Calculated properties

crystal & space group & case & functional & remark & result \\
\hline
RbMnI3 & P-1, No. 2 & Br_I center (4-fold site), sublattice concentration 1/18 & HSE06 & - & computed largest spacing between adjacent energy levels near the Fermi level 4.436 eV; computed HOMO-LUMO energy gap ΔEHL 4.436 eV; net spin magnetic moment per cell 0.000 μ_B; largest local spin magnetic moment μ_spin 4.594 μ_B \\
MgZn2WO6 & R3, No. 146 & In_Zn center (3-fold site), sublattice concentration 1/8 & HSE06 & doubtful: it includes the strain energy of another functional's geometry & substitution energy 1.44 eV \\